[PBEsol + Landauer transport] Σ37 (610)[001] symmetric tilt grain boundary in fcc Rh (remark: the same calculation in r2SCAN missed its lab check): AR = 0.302 fΩ m², R̄ = 41.6 %, area-normalised Landauer conductance, G/A = 1.377 ×10¹⁵ S/m²
[r2SCAN meta-GGA] GaN (#186), ordered In-for-Ga substitution (1 per 2 Ga sites), B4 (wurtzite) lattice, electrically neutral P3m1 cell of GaInN2, layered ordering with all-In (0001) planes, [-12-10] shear deformation on (10-10), all other stresses held at zero: strain energy at 1.4% shear strain = 0.6 meV/atom, strain energy at 3.5% shear strain = 3.8 meV/atom, strain energy at 7% shear strain = 15.2 meV/atom, strain energy at 10.5% shear strain = 33.6 meV/atom, strain energy at 14% shear strain = 58.1 meV/atom, strain energy at 17.5% shear strain = 87.9 meV/atom
[RPBE//r2SCAN+rVV10] β-Si3N4(0001) with 6.0 NH2 and 6.0 NH per nm², reaction N-H* + SiMe3(NHSiMe3) → N-SiMe2(NHSiMe3)* + CH4 (first ligand exchange), 1.50 nm² cell (remark: not checked against measurements): reactant Ead (negative for exothermic adsorption) = 0.36 eV, E_rxn (non-interacting reactants to non-interacting products) = -0.24 eV, pre-desorption reaction energy E_rxn (vs. separated reactants) = -0.09 eV, gaseous product desorption energy = -0.15 eV
[r2SCAN meta-GGA] B-substituted Si3Ge (P-4m2, 2.08% of Ge atoms replaced, dopant density 2.5×10²⁰ cm⁻³), ordered alloy, neutral dopants in a periodic supercell, undoped r2SCAN lattice parameters (remark: not checked against measurements): mean lattice strain Δa/a on cell relaxation = -0.177 %, c-axis lattice strain upon cell relaxation = -0.154 %, lattice strain perpendicular to the c axis upon cell relaxation = -0.189 %, doping-induced linear strain coefficient β (ε = βN) = -7.05 Å^3, computed bandgap shift caused solely by the dopants' lattice strain = -0.014 eV
[r2SCAN meta-GGA] Mg solute at the fcc Cu Σ5 (001) twist boundary, segregant areal density 1.56 nm^-2 (remark: this method missed its lab check): minimum segregation energy over all sites, relative to the most stable bulk Cu site (negative if bound) = -0.47 eV
[LAK + a wind-force scattering model] W5Si3 (#140), vacancy-mediated Si self-diffusion jump, diffusion step between symmetry-related 8h Si positions 3.33 Å apart, shift of -0.16, -0.16, -0.5 in fractions of a, b, c (remark: the same calculation in r2SCAN missed its lab check; its sign is often wrong in transition metals): electron-wind parameter K = ρZ_wind for I ∥ jump vector, counted negative when the wind drives the atom along the electron flow = 54 μΩ·cm
[ωB97M-V//PBE0-D3(BJ)] gas-phase reaction TiCl4 + H2O → TiCl3(OH) + HCl (remark: not checked against measurements): enthalpy of reaction at 298 K = 5.3 kJ/mol, reaction free energy at 298 K and 1 bar = -3 kJ/mol, reaction free energy at 500 K and 1 bar = -9 kJ/mol, reaction free energy at 700 K and 1 bar = -15 kJ/mol
[optB88-vdW//rev-vdW-DF2] atomic Rh adsorbed on Si-terminated MnP-type RhSi(011) (axes b < a < c) (remark: the same calculation in rev-vdW-DF2 missed its lab check): formation energy with respect to Rh(s) = 0.65 eV
[HSE06-D3(BJ)//r2SCAN+rVV10] amorphous WO3 with 4.1 OH/nm² (model of the native oxide on W), reaction Mo(C6H6)2 → Mo(C6H6)* + C6H6, 1.46 nm² supercell (remark: r2SCAN+rVV10 missed its lab check on barriers; a lower path may exist; a structure isn't fully relaxed; from a constrained structure, not a true saddle; its electronic state is in doubt; may be too low, as electrons probably enter the slab's coarsely sampled conduction band; one patch of a glass that a learned potential made): transition-state energy relative to the separated reactants = 0.00 eV
[r2SCAN ΔSCF] amorphous HfO2 between TiN(001) electrodes with 5.2 more O per nm², O atom (bonded to 1 Ti at 1.80 Å and 2 Hf at 2.08 to 2.21 Å; bonded to the added Ti; 3.9 Å into the amorphous HfO2 from the electrode's outer plane) at Ti on Hf's site (2.6 Å into the amorphous HfO2 from the electrode's outer plane) in a stack (remark: atoms' shifts narrowly missed their lab check; one small model of the interface; the stack has a lower, rebuilt form): O 1s core-level shift relative to the same atom in the defect-free structure = 0.06 eV
[rev-vdW-DF2] Si(110) slab with H atoms on the remaining surface sites, band of the antisymmetric stretch of H bonded to two Si (one mode per cell) at the reacting site after the step Si2H5* → SiH* + SiH4(g) (at two bonded surface atoms (Si-Si2H5 and Si-H)), cell area 1.3 nm² (remark: not checked against measurements; the product may have lower forms): infrared intensity per cell for polarization perpendicular to the surface = 16 km/mol
[r2SCAN+rVV10] polar orthorhombic (Pca21) Hf0.5Zr0.5O2 with Zn on 3.12% of the cation sites and compensating vacancies on 1.56% of the O sites, stress-free, one quasi-random Zr16Hf15ZnO63 cell, single domain, axis 1 the long one and 3 along the polarization as counted from fluorite (remark: not checked against measurements): C44 = 85 GPa, C55 = 84 GPa, C66 = 121 GPa
[rev-vdW-DF2//r2SCAN+rVV10] fluorinated wurtzite ZnO(10-10) with 11.9 F/nm², reaction Zn* + 2 F* + TMEDA(g) → Zn vacancy + ZnF2(TMEDA)(g) (TMEDA = tetramethylethylenediamine) at a top Zn atom (originally bonded to 4 F and 1 O), 1.34 nm² surface cell (remark: not checked against measurements; the surface is metastable, as it has a lower form): overall reaction energy per removed atom = 0.58 eV
[PBE0-D3(BJ)/SMD//B3LYP-D4] Al-O cleavage by HF(aq) in a model of Al silicate (cluster: [Al(OH)3-OSi(OH)3]⁻), 3 extra explicit H2O, [etchant] = 1 M, incoming ligand coordinates to the metal first (remark: this method missed its lab check; in ωB97M-V/SMD it lies below a neighboring minimum, so is no barrier from that side; includes the metal's uptake of water; the metal may hold too few waters; forms with a further bridge, which can be much lower, were left out): G_rel of the 3rd TS (Al-O bond-breaking step, T = 25 °C, zero at isolated reactants) = 0.5 kJ/mol
[B2GP-PLYP-D3(BJ)//ωB97X-D3(BJ)] gas-phase dissociation AsH2Ph → AsHPh + H (remark: not checked against measurements): bond dissociation energy at 0 K = 2.93 eV
[r2SCAN+rVV10] initially bare NiSi(010) surface (Pnma, shortest axis b) at an adsorbed Br coverage of 3.5 nm⁻², 1.13 nm² surface cell (remark: a rebuilt layer, which a real surface needn't reach; from a provisional projection; the starting surface has a lower form): back-bond strength as mean ICOHP before modification, Si–Ni bonds that stay intact at surface Si bonding to 1 added Br = -1.83 eV, back-bond strength as mean ICOHP after modification, intact Si–Ni bonds of surface Si bonded to 1 added Br = -2.00 eV
[r2SCAN meta-GGA] a-InGaZnO4 at a low density of 5.53 g/cm³, O vacancy (charge +1; the missing O was bonded to 1 Ga and 2 Zn; nearest metals Ga at 1.8 Å, Zn at 1.9 Å, Zn at 2.2 Å, Zn at 3.2 Å and Zn at 3.5 Å) (remark: not checked against measurements; a learned potential made the glass; this form is never the stable one in HSE06): standard deviation of the full EPR spectrum due to In, Ga and H hyperfine splittings = 95.9 mT, standard deviation of the full EPR spectrum due to In, Ga and H hyperfine splittings excluding the largest-contributing nucleus = 68.6 mT, spin participation number divided by the number of atoms in the cell (N ≈ 170) = 0.048
[transition-state theory on r2SCAN+rVV10] clean tungsten (110) surface, reaction Mo(cht)(CO)3 → Mo(cht)(CO)2* + CO* (Mo(cht)(CO)3 = tricarbonyl(cycloheptatriene)molybdenum) at a full inhibitor layer of acetic acid (bound by AcOH → C2H3O2* + ½ H2; 7.4 per nm²), 1.48 nm² periodic slab, gas held at 10 Pa (remark: not checked against measurements; from a constrained structure, not a true saddle; with estimated vibrations): log10 of the pre-exponential factor for the reaction from the adsorbed state in s⁻¹ at 250 °C = 9.7, base-10 logarithm of the unimolecular rate constant from the adsorbed state in s⁻¹ at 250 °C = -53.3
[r2SCAN+rVV10] isolated slab with 8 metal-atom layers built from bulk P42/nmc HfO2 in the (100) orientation, orientation given for a 3.6 × 3.6 × 5.2 Å bulk cell, each surface with 3 NH in place of 3 O per 37 Å² (remark: not checked against measurements; it may have no barrier to the lower form; only metastable): mean bond length of N bound to 4 cations (inside the film) = 2.16 Å, mean Bader charge of N bound to 4 cations (inside the film) = -1.69 e
[rev-vdW-DF2 on r2SCAN+rVV10 geometries] amorphous SiO2 (OH/Si = 1/6, modeled as Si36O75H6), reaction Si-O + HCl → Si-Cl + H-O of one molecule with one Si-O bond, site-averaged over 3 representative bonds (remark: barely checked against measurements; the glass is a bond-switching model; probably about 0.2 eV too low, to judge by coupled cluster on molecules; at some sites the attacked bond doesn't fully break; at some sites it includes a lasting rearrangement of the glass): energy of the transition state with respect to the separated reactants (free molecule and glass) = 1.65 eV
[binary-encounter-Bethe (BEB) theory on Hartree-Fock orbitals with an ωB97M-V threshold] gaseous GaMe3(CO), name: carbonyltrimethylgallium (remark: not checked against measurements): ⟨σ_ion v⟩ for Maxwellian electrons at kT_e = 2 eV = 3.9e-16 m³/s, ⟨σ_ion v⟩ for Maxwellian electrons at kT_e = 3 eV = 3e-15 m³/s, ⟨σ_ion v⟩ for Maxwellian electrons at kT_e = 5 eV = 1.9e-14 m³/s, ⟨σ_ion v⟩ for Maxwellian electrons at kT_e = 10 eV = 9.9e-14 m³/s
[r2SCAN+rVV10] O vacancy near the amorphous-Al2O3/bixbyite-In2O3(001) interface, 1.9 Å into the amorphous Al2O3 from interface 1, total charge 0, reaction: the O vacancy + H2 → 2 H on its cations (remark: one path at one site in one model; not checked against measurements): formation energy of the final state from the neutral site and gas-phase H2 = -0.30 eV
[one-shot HSE06 on r2SCAN+rVV10 orbitals and geometries] a free-standing (101) film of 4 cation layers cut from rutile (P42/mnm) SnO2, bare (remark: not checked against measurements; the k-mesh can miss a band edge): ionisation energy I (mean of top and bottom faces) = 8.39 eV
[scalar-relativistic r2SCAN] pair of neutral Be and Zr atoms in vacuum, spin-polarized (unrestricted), lowest state found (remark: spin-contaminated, so the true ground state's may differ): net unpaired electron count at an internuclear distance of 0.2 Å = 0.00, net unpaired electron count at an internuclear distance of 1.8 Å = 4, net unpaired electron count at an internuclear distance of 2 Å = 4, net unpaired electron count at an internuclear distance of 2.2 Å = 4